DFT results

glassy Si2N2O, reaction Si-O + H2O → Si-OH + H-O of one molecule with one Si-O bond, at one 1.67 Å bond picked for a low product, with the attacked Si bonded to 2 O and 2 N, and the leaving O to 2 Si at an angle of 89° to the bond by r2SCAN+rVV10 (remark: this method missed its lab check on reaction energies; a learned potential made the glass; other bonds change too) => energy of reaction from the separated gas molecule and glass, negative when energetically favored -0.92 eV